Computed values

With optB86b-vdW, we obtain for tetragonal Cs<sub>2</sub>GeI<sub>4</sub> (space group #139) a total magnetic moment per atom of 0.00 Bohr magnetons per atom.
When Ni3S4 (Fd-3m) is measured, the density is 4.7 g/cm³. Calculations on trigonal Ni<sub>3</sub>S<sub>4</sub> (trinickel tetrasulfide) (space group #164) with DFT-PBE yield a density of 4.04 g cm⁻³, an energy above the convex hull of competing phases of 81 meV atom⁻¹, a crystal binding energy relative to isolated atoms of 4.09 eV atom⁻¹ and a Fermi-level density of states of 0.73 per eV per atom.
Calculations on orthorhombic ordered ThSn<sub>0.5</sub>Si<sub>1.5</sub> (space group #44) with r2SCAN+rVV10 yield a density of 8.05 g cm⁻³, an energy above the convex hull of competing phases of 117 meV atom⁻¹, a crystal binding energy relative to isolated atoms of 5.65 eV atom⁻¹ and a Fermi-level density of states of 0.58 per eV per atom.
Calculations on ThCr2Si2-type SrPd2Sb2 (space group I4/mmm) with r2SCAN+rVV10 yield a total magnetic moment per atom of 0.00 Bohr magnetons per atom.
With r2SCAN+rVV10, we obtain for monoclinic Ge<sub>5</sub>O<sub>6</sub>F<sub>8</sub> (space group #12) a formation energy of -2.23 eV atom⁻¹.
Calculations on a neutral calcium monovacancy in beta-calcium orthosilicate (space group #14) with DFT-r2SCAN yield a change in net magnetic moment per vacancy of 2 μ_B.
With PBEsol, we obtain for Ru: the Ru(0001) surface with 1 N, 1 O, 1 Ru and 1 H added, structure ed7a19 an energy difference ΔE with respect to the starting configuration of -1.54 eV.
With r2SCAN with spin-orbit coupling, we obtain for LiSb3O8 (space group Cmmm) an E<sub>g</sub> (r2SCAN+SOC) of 1.72 eV.